Computed values

* HfCu2 [P6/mmm]: LDA density of states within about 0.2 eV of the Fermi level 0.472 states/eV per atom, mean Fermi velocity 4.658 10⁵ m/s
* HfTi2AlB [P4/mmm]: PBEsol+DMFT largest lasting moment of a d shell in the paramagnet 0.145 μB, largest instantaneous moment of a d shell 1.595 μB, mass enhancement of the quasiparticles 1.154
* lead zirconate titanate 50/50 [Cm], under biaxial strain of -1.5% in the (010) plane: PBEsol volume 13 Å³ per atom
* Sr3S2Te [P-3m1]: PET-OMAD-S+D3(BJ) (machine-learned potential) elastic constant C44 43.53 GPa, Poisson's ratio (Hill average) 0.243, longitudinal speed of sound in a polycrystal 4.521 km/s, transverse speed of sound in a polycrystal 2.635 km/s, elastic Debye temperature 285.7 K
* AuLi4 [I4/mmm], cell parameters taken from AuMg4: HSE06 (remark: doubtful: it relaxed to a cell whose proportions differ from the given one's by over 8%; without LO-TO splitting) highest zone-center phonon 361 cm⁻¹
* HgPbSe [P3m1], cell parameters taken from HgSnSe: PBEsol (remark: doubtful: differences from other cells or methods may come from unequal k-meshes, smearings or other settings) lowest optical phonon at the zone centre (negative if imaginary) 71.64 cm⁻¹
* Ba2ZnH6 [P-3m1]: PBEsol lowest optical phonon at the zone centre (negative if imaginary) 99.88 cm⁻¹, mean electronic relative permittivity 6.273, long-wavelength refractive index (mean over directions) 2.505, birefringence (extraordinary less ordinary index) -0.083
* Y3PdAl3Ge2 [P-62m]: LDA density of states within about 0.2 eV of the Fermi level 0.436 states/eV per atom
* WNb [P21/m]: TPSS density of states within about 0.2 eV of the Fermi level 0.686 states/eV per atom, mean Fermi velocity 6.003 10⁵ m/s
* CuIn2AsSe2 [I-4m2], under biaxial strain of -3% in the (001) plane: PBEsol lowest optical phonon at the zone centre (negative if imaginary) 40.67 cm⁻¹
* Cs2Cd2SnTe4 [C2/m], uniaxial [100] strain of -3%: MACE-MPA-0 (machine-learned potential) energy relative to the unstrained cell 3.460 meV/atom, uniaxial stress, positive in tension -0.943 GPa
* Pd6HfSn [Fm-3m]: PBEsol bulk modulus 194 GPa
* rutile tin(IV) oxide, under biaxial strain of +1.2% in the (110) plane: PBEsol lowest optical phonon at the zone centre (negative if imaginary) 116.2 cm⁻¹, mean lattice thermal conductivity at 300 K 33.16 W/(m K), lattice thermal conductivity across the c axis at 300 K 28.23 W/(m K), lattice thermal conductivity along the c axis at 300 K 43.03 W/(m K), mean lattice thermal conductivity at 300 K with a single isotope of each element 34.71 W/(m K); vs experiment: unstrained SnO2 (P42/mnm): thermal conductivity = 30.4 W/(m K) (328 K); unstrained SnO2 (rutile, P42/mnm): thermal conductivity = 55 W/(m K) (in the basal plane); unstrained SnO2 (tetragonal, P42/mnm): thermal conductivity = 51.4 W/(m K) (single crystal, along c, 298 K, laser flash)
* PbCd3SeTe3 [Pmm2]: PET-MAD-S 1.6 (machine-learned potential) formation energy -0.5 eV per atom
* Ba2MgRh [R3m]: LDA density of states within about 0.2 eV of the Fermi level 0.934 states/eV per atom, mean Fermi velocity 2.833 10⁵ m/s
* ScGaAlN3 [P63mc]: r2SCAN lattice constant a 3.257 Å, lattice constant c 15.74 Å, density 4.220 g/cm³, mean distance to the nearest neighbour 1.945 Å
* Pt4Mg3In5 [P-43m]: PBEsol (remark: doubtful) density of states within about 0.4 eV of the Fermi level 0.430 states/eV per atom, energy of mixing from PtIn2 and PtMg2 in the Fm-3m structure -32.56 meV/atom
* BiInS3 [P21/m]: PET-OMat-S (machine-learned potential) volume 27 Å³ per atom
* Ag4Al3 [Immm]: r2SCAN density of states within about 0.2 eV of the Fermi level 0.242 states/eV per atom
* Zr2PdNi3Al2 [P3m1]: r2SCAN density of states within about 0.2 eV of the Fermi level 0.635 states/eV per atom
* Lu5Co4Cu [P4/mmm]: PBEsol formation energy -0.2 eV per atom
* SrCu2Ge [R-3m], cell parameters taken from SrCu2Sn: PBEsol resistivity times mean free path, ρλ (in the basal plane) 17.49 10⁻¹⁶ Ω m², resistivity times mean free path, ρλ (along c) 39.95 10⁻¹⁶ Ω m²
* FePtCu2 [P4mm], cell parameters taken from FeNiCu2: r2SCAN magnetic moment 0.8 μB per atom
* CsYSe2 [R-3m]: LAK (remark: doubtful: it includes the strain energy of another functional's geometry) formation energy -2.0 eV per atom
* TiAl2 [Cmmm], under biaxial strain of -2% in the (100) plane: r2SCAN longest distance from Al to its first shell of neighbours 2.843 Å, strain normal to the (100) plane 1.258 %
* Y6ZnHg3In2 [I4mm]: r2SCAN formation energy -0.6 eV per atom
* NaMg2InSe3S [Cm]: r2SCAN volume 27 Å³ per atom
* InAlPSb [R3m], -3.6% biaxial strain in the (0001) plane: r2SCAN density of states within about 0.2 eV of the Fermi level 0.113 states/eV per atom, energy relative to the unstrained cell 27.93 meV/atom, mean in-plane stress, positive in tension -4.564 GPa
* GaAsSSe3 [P1]: PBEsol density 4.541 g/cm³, mean distance to the nearest neighbour 2.296 Å, lattice constant a 5.531 Å, lattice constant b 5.607 Å, lattice constant c 6.194 Å, mean distance from the Ga site to its 4 nearest neighbours 2.391 Å
* CaLa2Mg [P4/mmm]: r2SCAN calculated band gap 0.0 eV
* CoPtSi4 [P4/mmm], pressurized to 12 GPa: HISS+SOC calculated band gap 0.0 eV
* Ca2CuIn [P4/mmm], cell parameters taken from Ca2AgIn: HSEsol calculated band gap 0.0 eV